Computed values

* As dangling bond backed by one each of Al, Ga and In, with an Cl atom added, near the interface of Al2O3 on As-terminated In0.5Ga0.5As(001), interface 1 (Al2O3 on the upper As-terminated In0.5Ga0.5As(001) face), 1.1 Å into the In0.5Ga0.5As: HISS (remark: one site in one model; shallow levels aren't counted; a lower structure may be missing; the passivant doesn't stay bonded at the defect; the defect moves or rebonds away from this site) defect charge q stable over the whole In0.5Ga0.5As bandgap 0.00 e